Calculated properties

niobium trialuminide in I4/mmm, randomly distributed Al vacancies, D022 structure, 3.1 per 100 lattice sites, or 4% of the Al sites; r2SCAN on PBEsol geometries; density of states at the Fermi level: 0.37 states/(eV atom)